Simulation summary

CeEuAl2O6 (Fm-3m, cubic) was studied in GGA-PBE, where its enthalpy of formation equals -3.10 eV atom⁻¹. Within r2SCAN+D4, HgI2 (Pmn21, orthorhombic) is found to have an enthalpy of formation of -0.34 eV atom⁻¹. In the lab, HgI2 (α, P42/nmc) shows a formation enthalpy of -25.2 kcal/mol, or -0.364 eV/atom (298 K). Within GGA-PBE, Ag2PdO4 (P42/mmc, tetragonal) (no spin) is found to have an enthalpy of formation of -0.11 eV atom⁻¹. Y2Mg3Rh8Bi3 (Pm-3m) was studied in r2SCAN meta-GGA, where its enthalpy of formation equals -0.46 eV atom⁻¹.